First-principles data

| crystal | symmetry | theory | result |
|---|---|---|---|
| Ba2Au2Bi3 | C2/m | r2SCAN+rVV10 | elastic constant (C44) 25.2 GPa; elastic constant (C55) 18.7 GPa; elastic constant (C66) 30.9 GPa; elastic constant (C15) 0.3 GPa; elastic constant (C25) -4.0 GPa; elastic constant (C35) 4.4 GPa |
| Ag3WO3F3 | R3 | r²SCAN | elastic constant (C11) 103 GPa; elastic constant (C12) 80.8 GPa; elastic constant (C13) 44.5 GPa; elastic constant (C33) 52.3 GPa; elastic constant (C44) 6.7 GPa; elastic constant (C14) -2.0 GPa |
| NdTe3 | Cmcm | r2SCAN+rVV10 | elastic constant (C44) 14.7 GPa; elastic constant (C55) 53.6 GPa; elastic constant (C66) 15.1 GPa |
| Ca3RhC4 | C2/m | r²SCAN | elastic constant (C46) 6.9 GPa |
| Zr2MoO6 | P-1 | r2SCAN+U | elastic constant (C44) 142 GPa; elastic constant (C55) 103 GPa; elastic constant (C66) 140 GPa; elastic constant (C14) -1.5 GPa; elastic constant (C15) 1.3 GPa; elastic constant (C16) -7.0 GPa |
| OsO3F2 | P21/c | r2SCAN+rVV10 | elastic constant (C46) 3.2 GPa |
| Ca2ZnMoO6 | P21/c | r²SCAN | elastic constant (C46) 2.3 GPa |
| Ti4GaC2Sb | P-6m2 | r²SCAN | elastic constant (C11) 276 GPa; elastic constant (C12) 99.4 GPa; elastic constant (C13) 74.5 GPa; elastic constant (C33) 275 GPa; elastic constant (C44) 102 GPa |